DFT results

(111) facet of MgO, hydroxylated to 13.1 bridging OH per nm², surface Mg atom (bonded to 5 O, and to F of the adsorbate; 1.1 Å below the adsorbate-free surface's top heavy atom; one of 3 alike) beside reacted CF2 (split into CHFO (with OH from the slab, with no bond to the surface) and F (on Mg)), areal coverage of 1.09 per square nanometer
functional: r2SCAN on r2SCAN+rVV10 geometries
remark: other products may be lower
ground-state Bader charge of Mg: 1.67 e
q_Bader(Mg) with the core hole (hole charge included): 2.33 e
initial-state Mg 2p3/2 CLS range over like atoms (max − min): 0.10 eV